Calculated properties

Task: estimate the r²SCAN+rVV10 result for Al₅Rh₄Ta (P4/mmm).
Answer: electronic DOS in a window of about ±0.2 eV centered on the Fermi energy 0.283 states/eV per atom

Task: estimate the PET-OMat-S (machine-learned potential) result for RuNiSrSi₂ (F222).
Answer: volume per atom 17.6 Å^3/atom

Q: What does MACE-MPA-0 (machine-learned potential) give for SnLiN (P6₃mc)?
A: The volume per atom is 15.0 Å^3/atom.

Task: estimate the vdW-DF2 result for Ge₃La₂S₆ (R3m).
Answer: electronic DOS in a window of about ±0.4 eV centered on the Fermi energy 0.288 states/eV per atom